compound	symmetry	functional	remark	enthalpy of mixing ΔH_mix from the Fm-3m end members SrCl2 and CaCl2 [meV/atom]
ordered Sr0.5Ca0.5Cl2	P4/mmm	rVV10	doubtful: the cell and its end members may not have kept one structure	6.928
ordered Sr0.25Ca0.75Cl2	Pm-3m	PBEsol	doubtful: the cell and its end members may not have kept one structure	5.322